r²SCAN+rVV10 run on BaZn3S4 (P3121) finished: density = 4.29 g/cm³, energy above competing phases = 42 meV/atom, cohesive energy = 3.74 eV/atom
r2SCAN run on monoclinic Ca₂HfTiO₆ (No. 14) finished: density = 5.60 g/cm³, energy above competing phases = 15 meV/atom
r2SCAN run on rhombohedral MgHf₃C₂N₂ (No. 166) finished: density = 10.68 g/cm³, energy above competing phases = 41 meV/atom, cohesive energy = 7.04 eV/atom, states at Fermi level = 0.09 per eV per atom
r²SCAN+rVV10 run on orthorhombic GaTeI (No. 58) finished: density = 5.18 g/cm³, energy above competing phases = -29 meV/atom, cohesive energy = 2.81 eV/atom [lab value: GaTeI (phase not stated): density 4.75 g/cm³]
r²SCAN+rVV10 run on hexagonal Ga₂Al₇As₉ (No. 185) finished: density = 4.08 g/cm³, energy above competing phases = 4 meV/atom, cohesive energy = 3.89 eV/atom
r2SCAN run on orthorhombic LiGdSiO₄ (No. 62) finished: density = 5.31 g/cm³, energy above competing phases = 119 meV/atom, cohesive energy = 6.19 eV/atom
r2SCAN run on BiMg2ScMo6O24 (Pc) finished: density = 3.60 g/cm³, energy above competing phases = 42 meV/atom, cohesive energy = 5.51 eV/atom
r2SCAN run on rhombohedral MgScTe₂ (No. 166) finished: density = 5.18 g/cm³, energy above competing phases = 125 meV/atom, cohesive energy = 3.66 eV/atom, states at Fermi level = 0.69 per eV per atom
r2SCAN run on hexagonal Pd₃Tl (No. 194) finished: density = 13.10 g/cm³, energy above competing phases = 28 meV/atom, cohesive energy = 3.82 eV/atom, states at Fermi level = 0.46 per eV per atom
r2SCAN run on La2Zr3Ru2SnTe (P4/nmm) finished: density = 7.32 g/cm³, energy above competing phases = 33 meV/atom, cohesive energy = 5.72 eV/atom, states at Fermi level = 0.32 per eV per atom
r2SCAN run on CrB-type HfAl finished: density = 9.11 g/cm³, energy above competing phases = 20 meV/atom, cohesive energy = 5.47 eV/atom, states at Fermi level = 0.51 per eV per atom [lab value: density 9.07 g/cm³ (Bf type, powder, X-ray density from cell)]
r²SCAN+rVV10 run on zinc-blende beryllium telluride finished: density = 5.06 g/cm³, energy above competing phases = -461 meV/atom, cohesive energy = 3.66 eV/atom [lab value: density 5.09 g/cm³, cohesive energy 661 kJ/mol (heats of formation)]